Computed values

- oxygen vacancy with incorporated nitrogen near the interface between amorphous HfO2 and the amorphous SiO2 beneath it, within non-crystalline HfO2, 2.0 Å from interface no. 1: TASK (remark: one site in one model; a metastable level in HSE06; the glass itself may hold the carrier; the same calculation in HSE06 missed its lab check) defect level (+2/+1) above E_V of a-HfO2 0.95 eV, defect level (+1/0) above E_V of a-HfO2 0.97 eV, defect level (0/-1) above E_V of a-HfO2 0.55 eV
- interstitial oxygen near the interface between amorphous HfO2 and the underlying amorphous Al2O3, interface 1, depth 5.5 Å into a-Al2O3, CN(Al) = 1 and CN(O) = 1 for charge +1, CN(Al) = 3 for charge -2: HISS (remark: one site in one model; a metastable level in HSE06; the same calculation in HSE06 missed its lab check) defect level (0/-1) above E_V of a-HfO2 2.33 eV